Calculated properties

monoclinic Nb2CN [C2/m, #12] by r²SCAN => formation energy per atom -0.97 eV atom⁻¹
monoclinic MgZnO2 [Cm, #8] by r²SCAN (remark: doubtful: it includes the strain energy of another functional's geometry) => formation energy per atom -2.30 eV atom⁻¹
orthorhombic zinc tin nitride (ZnSnN2) [Ima2, #46] by revPBE+D3(BJ) (remark: doubtful: it includes the strain energy of another functional's geometry) => formation energy per atom 0.54 eV atom⁻¹
trigonal InGa3Sb4 [P3m1, #156] by PBE => formation energy per atom -0.12 eV atom⁻¹
trigonal GaAl2B3P6 [P3m1, #156] by MACE-MPA-0 (machine-learned potential) => formation energy per atom -0.18 eV atom⁻¹
tetragonal Pb4CI4 [I4/mmm, #139] by PBEsol => formation energy per atom 0.02 eV atom⁻¹
hexagonal ScTaSbP [P-6m2, #187], P-6m2 order with 5% unlike pairs by PBEsol => formation energy per atom -0.83 eV atom⁻¹
14H-SiC [P3m1] by LDA => formation energy per atom -0.26 eV atom⁻¹; vs expt.: SiC (phase not stated): formation enthalpy -65.3 kJ/mol, or -0.338 eV/atom (298 K)
trigonal tritin tetranitride (Sn3N4) [P31c, #159] by PBE (remark: doubtful: it includes the strain energy of another functional's geometry) => formation energy per atom 0.33 eV atom⁻¹
beta-cristobalite silicon(IV) oxide [I-42d, #122] by SevenNet-l3i5 (machine-learned potential) => formation energy per atom -2.80 eV atom⁻¹; vs expt.: SiO2 (alpha quartz, P3121): formation enthalpy -910.94 kJ/mol
hexagonal TaSTe [P-6m2, #187] by LDA (remark: doubtful: it includes the strain energy of another functional's geometry) => formation energy per atom -0.75 eV atom⁻¹
trigonal Ru2NiGe2Si [P3m1, #156] by r²SCAN (remark: doubtful: it includes the strain energy of another functional's geometry) => formation energy per atom -0.13 eV atom⁻¹
tetragonal Ba2LaTaO6 [P4/mmm, #123] by SevenNet-l3i5 (machine-learned potential) => formation energy per atom -2.87 eV atom⁻¹
NiSb [F-43m] by PBE => formation energy per atom 0.18 eV atom⁻¹; vs expt.: NiSb (NiAs type, P63/mmc): formation enthalpy -66.2 kJ/mol (298 K)
monoclinic SnSi4Ge5 [Cm, #8] by PBE => formation energy per atom 0.05 eV atom⁻¹
trigonal Hg3Cd3SeTe5 [P3m1, #156] by WC (remark: doubtful: it includes the strain energy of another functional's geometry) => formation energy per atom -0.24 eV atom⁻¹
trigonal W2MoReSe8 [P3m1, #156] by PBE+D3(BJ) => formation energy per atom -0.47 eV atom⁻¹
tetragonal Ba2RuSnO6 [P4/mmm, #123] by SevenNet-l3i5 (machine-learned potential) => formation energy per atom -1.93 eV atom⁻¹
CuAu-ordered Ga2PAs [P-4m2, #115] by rSCAN (remark: doubtful: it includes the strain energy of another functional's geometry) => formation energy per atom -0.48 eV atom⁻¹
rhombohedral Zn2HfSnO6 [R3, #146] by PBEsol => formation energy per atom -2.13 eV atom⁻¹
LaLuAl2O6 [I-42m] by r²SCAN (remark: doubtful: it includes the strain energy of another functional's geometry) => formation energy per atom -3.62 eV atom⁻¹
cubic Mn3Ge [Pm-3m, #221] by revTPSS (remark: doubtful: it includes the strain energy of another functional's geometry) => formation energy per atom -0.14 eV atom⁻¹
tetragonal Ba2ZrSnO6 [P4/mmm, #123] by PBEsol => formation energy per atom -2.90 eV atom⁻¹
GeSi6C6Sn [R3m] by MACE-MPA-0 (machine-learned potential) => formation energy per atom 0.09 eV atom⁻¹
InGa2AlS6 [R3] by WC (remark: doubtful: it includes the strain energy of another functional's geometry) => formation energy per atom -0.72 eV atom⁻¹
rhombohedral BaNiSe2 [R-3m, #166] by optB88-vdW (remark: doubtful: it includes the strain energy of another functional's geometry) => formation energy per atom -0.93 eV atom⁻¹
cubic titanium monosulphide (TiS) [F-43m, #216] by r²SCAN (remark: doubtful: it includes the strain energy of another functional's geometry) => formation energy per atom -1.14 eV atom⁻¹; vs expt.: TiS (P63/mmc): formation enthalpy -65 kcal/mol, or -1.41 eV/atom (298 K)
orthorhombic In4Al2P5As [Pmm2, #25] by PET-MAD-S 1.6 (machine-learned potential) => formation energy per atom -0.47 eV atom⁻¹
rhombohedral GaAlO3 [R3, #146] by PBE => formation energy per atom -2.35 eV atom⁻¹
trigonal CaCdZnSe3 [P3m1, #156] by AM05 (remark: doubtful: it includes the strain energy of another functional's geometry) => formation energy per atom -0.92 eV atom⁻¹
Ag2MnV3O8 [P31c] by PBE+U => formation energy per atom -1.87 eV atom⁻¹
rutile GeO2 [P42/mnm] by rSCAN (remark: doubtful: it includes the strain energy of another functional's geometry) => formation energy per atom -1.84 eV atom⁻¹; vs expt.: formation enthalpy -580 kJ/mol (tetragonal, 298 K)